Calculated properties

When the (10-10) facet of Fe3AlSi2 (iron aluminum silicide) in P-3m1, #164 (treated as non-magnetic) is calculated with DFT (r2SCAN), the work function is 4.7 eV.

We ran RPBE on the (201) surface of Nb2ReB2 in P4/mbm and found that its oxygen adsorption energy calculated with the RPBE functional is -1.69 eV.

When N-melilite (Y2Si3O3N4) is calculated with DFT (r2SCAN), the formation energy per atom is -2.3 eV per atom.

When SrZnOSe in P63mc, #186 is calculated with DFT (r2SCAN), the net magnetic moment μ is 0.0 μB/atom.

When the (02-21) surface of Mg2IrCu3 in R-3m is calculated with DFT (r2SCAN), the E_surf is 1.6 J m⁻².

When the ordered TiGe1.5Si0.5(113) surface in Pmma, #51 is calculated with DFT-PBEsol, the E_surf is 1.4 J m⁻².

When Sr2SnO4 in Pbam is calculated with the study of doping limits (r2SCAN, against HSE06's band edges), the p-type pinning level E_pin − E_VBM is 1.06 eV and the n-type dopability limit below the conduction-band minimum (CBM) is 0.15 eV.

When the intermetallic V3Mn2Ru(111) surface in P4/mmm, #123 is calculated with DFT (r2SCAN), the work function is 4.2 eV.

We ran DFT (r2SCAN) on beta-ZrSi in Cmcm and found that its net magnetic moment μ is 0.0 μB/atom.

When Cd2ZnS3 (cadmium zinc sulfide) in Imm2, #44 is calculated with r2SCAN+rVV10, the volume is 23 Å³ per atom.

We ran DFT-PBEsol on Nd3Cu4Ge4 (neodymium copper germanide) in Immm, #71 and found that its mass per unit volume is 8.11 g/cm3, its decomposition energy ΔEd (compound minus competing phases) is -1 meV per atom and its total DOS at the Fermi energy is 0.22 per eV per atom.

When CaGe(PO4)2 in C2/c, #15 is calculated with hybrid DFT (HSE06), the calculated smallest direct gap is 6.67 eV and the calculated electronic band gap Eg with SOC included is 6.44 eV.

When Sr8LuMn15Sb16 in Cm is calculated with r2SCAN+rVV10, the formation energy per atom is -0.7 eV per atom.

When Zn2Ni11O13 (zinc nickel oxide) in Immm, #71 is calculated with r2SCAN+U, the shear modulus G is 102 GPa and the E is 263 GPa.

We ran r2SCAN+rVV10 on the (001) surface of Ca5PbGe2 in I4/mcm and found that its work function is 4.2 eV.

We ran the RPA on formation and cohesion (on r2SCAN's orbitals) on MnAl2Si (manganese aluminum silicide) in P63/mmc, #194 (remark: from α-Mn) and found that its formation energy in the random phase approximation is -0.23 eV per atom.

We ran DFT (r2SCAN) on RhHf7Ti16O48 (rhodium hafnium titanium oxide) in P1, #1 and found that its volume is 11 Å³ per atom.

When intermetallic LaPd2Au in Pmma, #51 is calculated with DFT (r2SCAN), the average energy of a set of vacancies is 0.97 eV.

When the Heusler DyPd2Sn(111) surface is calculated with DFT (r2SCAN), the E_surf is 1.3 J m⁻².

When the (011) facet of Cs3AcF6 (cesium actinium fluoride) in P21/c, #14 is calculated with DFT (r2SCAN), the E_surf is 0.2 J m⁻².

When Cs3ErTe3 (cesium erbium telluride) in C2/m, #12 is calculated with DFT (r2SCAN), the mass per unit volume is 4.20 g/cm3 and the decomposition energy ΔEd (compound minus competing phases) is 16 meV per atom.

When the point defect B_i in orthorhombic BeSiN2 in Pna21, #33 is calculated with DFT (r2SCAN), the V(host + one B atom) − V(host) is 12.0 Å^3 and the B-induced change in net cell magnetic moment (one atom added) is 1 μB.

When the point defect H_i in ordered Mg0.5Hg0.5SiP2 in I-4, #82 is calculated with the study of a defect (r2SCAN, against HSE06's band edges), the defect formation energy E_f (EF at midgap, most favorable chemical potentials) is 1.29 eV.

We ran DFT (r2SCAN) on CeCoSb2 (cerium cobalt antimonide) in P4/nmm, #129 (remark: the magnetic order is undecided) and found that its max. atomic moment is 1.38 μB, its saturation magnetization is 0.05 T and its magnitude of the spin polarisation P at the Fermi energy is 65 %.